Simulation summary

(110) surface of diamond covered with hydrogen except at the reaction site, reaction H(g) + Cl* → HCl(g) (abstraction by a radical) at a surface C atom, H on an adjacent C, 1.07 nm² surface cell; r2SCAN+rVV10; zero-point correction to the reaction energy (from the separated reactants to the separated products): 0.12 eV
oxygen interstitial near the interface between monoclinic HfO2(001) and amorphous SiO2, d = 5.4 Å from interface 2 into a-SiO2, bonding: 2 Si (q = 0), 2 Si (q = -2); HSE06 (remark: one site in one model; a metastable level; the defect moves or rebonds away from this site; this method missed its lab check; includes rebonding); mass-weighted displacement ΔQ between the charge states (0/-1): 22.7 amu^½ Å
beta-Si3N4 (0001) (clean surface), Cl atom (bonded to Si of the surface) of reacted SiHCl3 (split into Cl2HSi (on N and Si) and Cl (on Si)), surface concentration Γ = 0.67 nm⁻²; r2SCAN ΔSCF on r2SCAN+rVV10 geometries (remark: not checked against measurements; the surface is metastable, as it has a lower form; other products may be lower); core-level Cl 2p3/2 binding-energy shift (relative to Cl bonded to Si in gaseous SiHCl3): -1.55 eV; initial-state part of the Cl 2p3/2 shift (relative to Cl bonded to Si in gaseous SiHCl3): -0.22 eV; final-state (screening) part of the Cl 2p3/2 shift (relative to Cl bonded to Si in gaseous SiHCl3): -1.33 eV
SH/H-terminated Ge(100)-(2×1) (one of each per dimer, all SH on the same side of the dimer row), Ti atom (in Cl3Ti; bonded to 3 Cl, and to S of the surface) of the adsorbed product of the step S-H* + TiCl4 → S-TiCl3* + HCl, surface concentration Γ = 0.78 nm⁻²; r2SCAN ΔSCF on r2SCAN+rVV10 geometries (remark: its lab check passed, but had no case like this; its calibration, in a metal, may not carry over; the product may have lower forms; less sure, as electrons probably drifted into a level that the hole pulls down; less sure for a transition metal in a compound); core-level Ti 2p3/2 binding energy (from the vacuum level of the adsorbate-free surface, calibrated to one measured line): 461.87 eV
a-In–Ga–Zn–O with cation ratio In:Ga:Zn = 1:3:2, O atom (bonded to 1 Ga and 3 Zn; to 1 Ga and 2 Zn without the defect; 2.89 Å from the defect) at an O vacancy (charge 0; the missing O was bonded to 1 In, 2 Ga and 1 Zn; nearest metals In at 1.6 Å, Ga at 2.0 Å, Zn at 2.1 Å, Ga at 2.2 Å and Zn at 3.6 Å); r2SCAN (remark: such values missed their lab check; a learned potential made the glass; the sign means little, as η is near 1); quadrupole coupling C_Q of ¹⁷O: 3.89 MHz; field-gradient asymmetry η: 0.94
the reaction SiH3Cl* → SiH3* + Cl* on Si-terminated tetragonal WSi2(112) precovered with 16.9 F per nm², 1.24 nm² cell; rev-vdW-DF2 (remark: the layer has a lower arrangement that the search missed; the surface itself rearranges; the layer rearranges into a higher form than its reference, and a lower one may exist; may include a further rebuilding of the surface); Si-Cl distance in the transition state (breaking bond): 2.40 Å; magnitude of the transition state's imaginary frequency (rigid slab): 206 cm-1; net Bader charge on the adsorbate in the transition state: -0.03 e; zero-point correction to the forward barrier: -0.02 eV
near-surface outward diffusion of atomic B in the Al-terminated NiAl(100) slab, B areal density 1.5 nm⁻², from the energetically preferred site 2.15–4.3 Å below the surface to that in the top 2.15 Å; RPBE on rescaled rev-vdW-DF2 geometries (remark: not checked against measurements; run without spin, though it may be magnetic; a lower route may have been missed); overall barrier (without zero-point energy): 0.23 eV
NH2NH* on Ru(10-15) bearing 1.2 pre-adsorbed 1,3-cyclohexadiene (chd) molecules per nm², 1.69 nm² cell, chd: 1,3-cyclohexadiene; optB88-vdW//rev-vdW-DF2 (remark: the same calculation in rev-vdW-DF2 missed its lab check on clean surfaces; the clean surface was searched harder than the layer; the clean surface's cell may differ in width); change in adsorption energy from the clean surface (positive if weaker): 0.15 eV
bare CoSi2(111), ending in a Si-Co-Si trilayer, Cl atom (bonded to Mo, and to Si and Co of the surface; one of 2 alike) of intact adsorbed MoCl5, coverage 0.91 per nm²; r2SCAN ΔSCF on r2SCAN+rVV10 geometries (remark: not checked against measurements; at best metastable, as a reacted form is lower); core-level Cl 2p3/2 binding-energy shift (relative to Cl bonded to H in gaseous HCl, after adding the adsorbate-free surface's work function): -3.27 eV; initial-state part of the Cl 2p3/2 shift (relative to Cl bonded to H in gaseous HCl, after adding the adsorbate-free surface's work function): 1.18 eV; final-state (screening) part of the Cl 2p3/2 shift (relative to Cl bonded to H in gaseous HCl, after adding the adsorbate-free surface's work function): -4.45 eV
thermal ALD of CuAl2 on Al-terminated θ-CuAl2(001) from Cu(dmap)2, then Al(N(CH3)2)3, then H2, doses: 10 Pa for 2 s then 100 Pa for 10 s then 100 Pa for 10 s, with 5 s purges, dmap: 1-dimethylamino-2-propoxide; a mean-field microkinetic model on optB88-vdW//rev-vdW-DF2 (worse than guessing on published processes) (remark: this model missed its lab check; the precursor already loosens a ligand as it lands; the model has no sink for the precursor's carbon, so any that stays limits growth; saturation is unsure, as dense layers rebuild the surface; no growth of CuAl2, with solid C favoured; that may be false, as this functional puts deposition too far uphill); net Al growth per cycle (200 °C): 0.00 atoms/nm²; net Cu growth per cycle (200 °C): 0.015 atoms/nm²; net Cu growth per cycle (300 °C): 0.037 atoms/nm²
Ta (Im-3m, No. 229), rhodium impurity atoms dissolved; PBEsol on r2SCAN geometries (remark: the same calculation in r2SCAN missed its lab check on differences between solutes); equilibrium activation energy of diffusion by vacancies, from its most stable site: 4.71 eV
MgO, vanadium-for-Mg substitution, +1 charge state with 2 unpaired e⁻; r2SCAN; distance from V to O (the 4 nearest O): 2.03 Å; stretching force constant between V and O (the 4 nearest O): 4.2 eV/Å²; distance from V to O (the 5th to 6th nearest O): 2.09 Å; stretching force constant between V and O (the 5th to 6th nearest O): 4.4 eV/Å²
GaAs (F-43m, No. 216), copper interstitial at the Ga-core Lomer edge dislocation, Burgers vector 1/2⟨110⟩, line along ⟨110⟩, glide plane (001), core structure: 5/7 ring, one defect per 16.0 Å of line; r2SCAN (remark: the crystal between the cell's cores is strongly sheared); distance from Cu to its nearest atom (in the bulk, charge +1): 2.50 Å; Löwdin charge of Cu (in the bulk, charge +1): 0.84 e
one Nb atom filling a single Si vacancy in the top atomic layer of the Si-terminated (011) facet of PtSi, cell edges b₀ < a₀ < c₀; rev-vdW-DF2 (remark: this method missed its lab check on pure metals; magnetic, but relaxed without spin); substitution energy (Nb taken from solid Nb, Si returned to solid Si): 2.14 eV; segregation energy (from the like site 5.1 Å deep, negative if this site is favored): 0.26 eV
a Si dangling bond (backed by three O) near the interface of SiO2 on Si0.75Ge0.25(001) strained to Si, 3.6 Å into the amorphous SiO2 from interface 2, total charge 0, reaction: Si-H + H2S → Si-SH + H2; HSE06 (remark: one path at one site in one model; the products have a lower arrangement; not checked against measurements); energy of the final state relative to the neutral passivated site alone and H2S in the gas: 0.13 eV
alpha-quartz SiO2 (P3_221, No. 154), Pb_{Si} center, charge -1, spin 1/2, about C1 symmetry, nucleus: O with 2 Si at 1.59 to 1.60 Å, 4.52 Å from the atom with the most spin; HSE06; net p spin on the atom (in its PAW sphere): 0.007 electrons
single Co adatom on W-substituted Cu(100) (W in 1/4 of the top layer); transition-state theory on RPBE with PBEsol's prefactor (remark: not checked against measurements; the adatom is metastable, as it's lower once it enters or rearranges the surface; the adatom is partly embedded, or the surface buckles under it; the added element's arrangement is assumed); rate per path of hopping in the easiest direction (25 °C): 29000 s⁻¹; rate per path of hopping in the easiest direction (100 °C): 1.2e+06 s⁻¹; rate per path of hopping in the easiest direction (250 °C): 9.2e+07 s⁻¹; rate per path of hopping in the easiest direction (400 °C): 1e+09 s⁻¹
F-terminated Si(111) (one F per top Si atom) with 1.7 F per nm² additionally adsorbed, removal of one surface atom as SiF4(g), 1.15 nm^2 surface supercell; RPBE//r2SCAN+rVV10 (remark: not checked against measurements; a rebuilt layer, which a real surface needn't reach; an upper bound; its electronic state is in doubt); removal energy (at the easiest site found, with any ligands taken from the surface): 0.48 eV
gallium–scandium co-doped tetragonal Hf0.5Zr0.5O2 (P42/nmc), on 3.12% and 3.12% of cation sites respectively, with 1.56% of O sites vacant as compensation, stress-free, Hf15Zr15GaScO63 SQS supercell, one configuration; r2SCAN (remark: not checked against measurements; the tetragonal cell is distorted, and is tetragonal only on average); mean optical permittivity: 4.84
a-InGaZnO4 model prepared by cooling at 270 K/ps, Ga atom (with a share of the trapped electrons; neighbours O at 1.86, 1.86 and 1.87 Å; nearest metal Zn at 2.53 Å; 1.71 Å from the defect) at an O vacancy with one H 2.1 Å away (charge -1; as H on metal; the missing O was bonded to 1 Ga and 3 Zn; the metals nearest to the vacant site are Ga at 1.7 Å, Zn at 1.8 Å, Zn at 2.0 Å, Zn at 2.6 Å and Zn at 2.7 Å); LAK ΔSCF on r2SCAN geometries (remark: not checked against measurements; a learned potential made the glass; it may ionize in a larger cell; metals trap two of the electrons, and in HSE06 such forms are almost never as stable as charge +1; includes a lasting rearrangement of the glass; without the cell's charged background, about 0.2 eV higher per unit of positive charge); core-level Ga 2p binding-energy shift (relative to its element's mean in the defect-free film): -1.50 eV
the reaction ZrI* + H* → Zr* + HI* on Al-terminated D023-ZrAl3(110); RPBE//rev-vdW-DF2 (remark: no saddle was found on the path); energy of the proposed path's top above the separately adsorbed reactants: 2.54 eV
Ag (Fm-3m, No. 225), self-supporting film (orientation (111), thickness 1.19 nm), thickness: 5 atomic layers, top-side adsorbate: ordered O at 6.9 atoms/nm², temperature: 300 K, transport direction: [10-1], partitioning: atomic-sphere projection; r2SCAN (remark: magnetic here, unlike the bulk, perhaps spuriously); share of the ballistic conductance (on the adsorbed O): 8.2 %; share of the ballistic conductance (layer 1 from the top): 12.5 %; share of the ballistic conductance (layer 2 from the top): 18.5 %; share of the ballistic conductance (layer 3 from the top): 20.7 %; share of the ballistic conductance (layer 4 from the top): 21.0 %; share of the ballistic conductance (layer 5 from the top): 19.1 %
Al(CH3)2 adsorbed on the CH3O-precovered Al-terminated Al3Ta(110) surface (8.6 CH3O/nm²), cell cross-section 1.4 nm^2; RPBE//rev-vdW-DF2 (remark: the same calculation in rev-vdW-DF2 missed its lab check on clean surfaces; the surface itself rearranges; the layer rearranges into a higher form than its reference, and a lower one may exist; an adsorbed state may be short-lived; the layer has a lower arrangement that the search missed; it binds differently on the clean surface); change in adsorption energy from the clean surface (positive if weaker): 0.27 eV
hydroxylated monoclinic-phase HfO2(-111) at 2.3 terminal plus 2.3 bridging OH per nm², reaction O-InMe2* + H2O → O-InMe(OH)* + CH4 (co-reactant's ligand exchange; following O-H* + InMe3 → O-InMe2* + CH4; the grafted In is bonded to one O and one OH of the surface), slab area 1.31 nm² per cell; HSE06-D3(BJ)//r2SCAN+rVV10; calculated gap of the thin slab with its surface states (before the step): 5.43 eV; highest occupied level of the slab (before the step, relative to vacuum): -7.00 eV; lowest unoccupied level of the slab (before the step, relative to vacuum): -1.57 eV; calculated gap of the thin slab with its surface states (at the transition state): 5.67 eV; calculated gap of the thin slab with its surface states (after the step, with any gaseous product gone): 5.71 eV; highest occupied level of the slab (after the step, with any gaseous product gone, relative to vacuum): -7.05 eV
gaseous Ga2(C4H7O3)2(Me)4 in the saturated vapor over solid Ga2(C4H7O3)2(Me)4 (C4H7O3 has SMILES COC(=O)C(C)[O-]), molecular crystal structure, sp. gr. P21, primitive cell containing 2 f.u.; rev-vdW-DF2 (remark: this method missed its lab check on differences between like compounds; melting and decomposition are ignored; this method overstates metal-organics' vapor pressures, on average over tenfold; this functional's sublimation energies depend on the pseudopotentials); mole fraction (at the temperature where the vapor pressure is 1 Torr): 0.94
alpha-quartz GeO2 (P3_121, No. 152), V_{O} center, spin state with total moment 0 μB for defect charge +2 and 1 μB for defect charge +1; HSE06 (remark: one charge is never the lowest (negative U); such values missed their lab check); relaxation energy (charge +2, from the geometry of charge +1): 2.22 eV
w-Al0.67Sc0.33N(0001) capacitor (Al(111) electrodes, shorted, V = 0), 8 cation planes thick, ordered alloy with zigzag chains of the rarer cation, fcc Al strained to fit the film, abrupt single-domain model, polarized from bottom to top, with one N vacancy in the layer of cation plane 2 from the bottom, one per 55 Å², neutral cell, planes counted from the interface that the polarization points away from; r2SCAN+rVV10 (remark: not checked against measurements; an electrode reconstructed); out-of-plane polar cation-anion offset in cation plane 1: 0.39 Å; out-of-plane polar cation-anion offset in cation plane 2: 0.48 Å; out-of-plane polar cation-anion offset in cation plane 3: 0.53 Å; out-of-plane polar cation-anion offset in cation plane 4: 0.52 Å; out-of-plane polar cation-anion offset in cation plane 5: 0.52 Å; out-of-plane polar cation-anion offset in cation plane 6: 0.51 Å
gallium zinc oxide (amorphous, 1 Ga per 5 Zn), O atom (bonded to 1 Ga and 2 Zn; 2.21 Å from the defect) at an O vacancy holding two H (charge +2; as one H on metal and a hydroxyl; the missing O was bonded to 2 Ga and 1 Zn; nearest metals Ga at 1.7 Å, Zn at 2.0 Å, Ga at 2.9 Å, Zn at 3.0 Å and Ga at 3.3 Å); HSE06 on r2SCAN geometries (remark: such values missed their lab check; a learned potential made the glass; the sign means little, as η is near 1); quadrupole coupling C_Q of ¹⁷O: -4.48 MHz
reactant complex of the gas-phase protolysis Ir(acac)(cod) + (CH3)2NNH2 → Ir(CH3N(CH3)NH)(cod) + Hacac, singlet; Hacac: acetylacetone (enol), acac: acetylacetonate, cod: 1,5-cyclooctadiene; ωB97X-D3(BJ); Ir-O distance (bond that the reaction breaks): 2.08 Å; Ir-O Mayer bond order (bond that the reaction breaks): 0.65; H-N distance (bond that the reaction breaks): 1.02 Å; H-N Mayer bond order (bond that the reaction breaks): 0.98; Ir-N distance (bond that the reaction forms): 2.37 Å; Ir-N Mayer bond order (bond that the reaction forms): 0.24
gaseous NbF4(NHtBu), name: (tert-butylamido)tetrafluoroniobium; B2GP-PLYP-D3(BJ)//ωB97X-D3(BJ) (remark: not checked against measurements; the ion is at best metastable); adiabatic ionization energy: 9.08 eV
a shorted capacitor of polar (Pca21) ZrO2 (001) between Ti-ended TiN(111) electrodes, 8 cation planes thick, rock-salt TiN strained to fit the film, abrupt single-domain model, polarization counted from cubic fluorite, with 1/2 O removed for each outermost cation at its top interface, at the bottom electrode; TASK on r2SCAN+rVV10 geometries (remark: the same calculation in r2SCAN+rVV10 missed its lab check; a band edge is near the Fermi level in r2SCAN+rVV10, so carriers may spill into the film; electrons in the film probably pin an interface's barrier; includes any change in the interface's bonding); change in the electron barrier on polarization switching (pointing away from the electrode minus toward it): 0.35 eV
gas-phase conversion of Sn(CH3)Cl3 to SnCl4 via protonolysis by HCl with release of CH4; transition-state theory with Eckart tunneling on ωB97M-V//ωB97X-D3(BJ) (remark: this method missed its lab check on rates); log10 of the rate constant in cm³ molecule⁻¹ s⁻¹ (100 °C, high-pressure limit): -34.2; log10 of the rate constant in cm³ molecule⁻¹ s⁻¹ (200 °C, high-pressure limit): -29.9; log10 of the rate constant in cm³ molecule⁻¹ s⁻¹ (300 °C, high-pressure limit): -27.0; log10 of the rate constant in cm³ molecule⁻¹ s⁻¹ (400 °C, high-pressure limit): -24.9